Calculated properties

CsAu3Se2 [P-3m1], on the lattice of CsAu3S2; DFT (PBEsol); C13 14.57 GPa; C33 15.42 GPa; C44 14.13 GPa; Poisson's ratio from the Hill-averaged bulk and shear moduli 0.302; speed of sound (longitudinal, polycrystalline) 1.802 km/s; isotropic aggregate VS 0.959 km/s
SSe4TeZn6 [P3m1, #156]; DFT (PBE); C13 30.51 GPa; C33 109.7 GPa; C44 22.01 GPa; Poisson's ratio from the Hill-averaged bulk and shear moduli 0.294; speed of sound (longitudinal, polycrystalline) 4.234 km/s; isotropic aggregate VS 2.287 km/s
Al2GaP3 [I-4m2, #119]; DFT (PBEsol); C13 64.34 GPa; C33 129.6 GPa; C44 61.40 GPa; Poisson's ratio from the Hill-averaged bulk and shear moduli 0.266; empirically estimated Vickers hardness 7.237 GPa; speed of sound (longitudinal, polycrystalline) 7.140 km/s
SnCuO2 [P4mm]; optB88-vdW; C13 23.87 GPa; C33 13.53 GPa; C44 5.20 GPa; Poisson's ratio from the Hill-averaged bulk and shear moduli 0.298
BaCaCl2F2 [P4mm, #99]; DFT-LDA; C13 51.06 GPa; C33 90.96 GPa; C44 26.18 GPa; Poisson's ratio from the Hill-averaged bulk and shear moduli 0.315; speed of sound (longitudinal, polycrystalline) 4.817 km/s; isotropic aggregate VS 2.503 km/s
Al2In3N6Sc [P31m, #157]; DFT (PBE); C13 90.12 GPa; C33 256.4 GPa; C44 58.46 GPa; Poisson's ratio from the Hill-averaged bulk and shear moduli 0.307; speed of sound (longitudinal, polycrystalline) 6.627 km/s; isotropic aggregate VS 3.498 km/s
AlO6Pb2Ta [P4/mmm, #123]; DFT (PBE); C13 111.6 GPa; C33 265.7 GPa; C44 105.1 GPa; Poisson's ratio from the Hill-averaged bulk and shear moduli 0.256; speed of sound (longitudinal, polycrystalline) 5.720 km/s; isotropic aggregate VS 3.277 km/s
MoN2Ti [P-3m1, #164]; RPBE; C13 156.1 GPa; C33 718.9 GPa; C44 228.5 GPa; Poisson's ratio from the Hill-averaged bulk and shear moduli 0.218; speed of sound (longitudinal, polycrystalline) 8.921 km/s; isotropic aggregate VS 5.354 km/s
AlGaS3 [R32]; DFT (PBEsol); C13 56.45 GPa; C33 171.3 GPa; C44 35.76 GPa; Poisson's ratio from the Hill-averaged bulk and shear moduli 0.306; speed of sound (longitudinal, polycrystalline) 6.562 km/s; isotropic aggregate VS 3.469 km/s
Mg3SeTe2 [P3m1]; DFT (PBE); C13 24.26 GPa; C33 63.67 GPa; C44 11.53 GPa; Poisson's ratio from the Hill-averaged bulk and shear moduli 0.337; speed of sound (longitudinal, polycrystalline) 3.937 km/s; isotropic aggregate VS 1.952 km/s
AsNbO6Pb [P312, #149]; r2SCAN meta-GGA; C13 66.19 GPa; C33 117.0 GPa; C44 43.07 GPa; Poisson's ratio from the Hill-averaged bulk and shear moduli 0.327; speed of sound (longitudinal, polycrystalline) 5.260 km/s; isotropic aggregate VS 2.666 km/s
MoSiC2 [P-4m2]; DFT-LDA; C13 186.0 GPa; C33 363.5 GPa; C44 61.62 GPa